Crystal  Symmetry  Theory  Remark  Be$_{5}$STe$_{4}$–Cd$_{5}$STe$_{4}$ mixing energy (Imm2 endmembers as reference) [meV per atom]
Be2Cd3STe4  Imm2  optB86b-vdW  doubtful: it includes the strain energy of another functional's geometry  15.07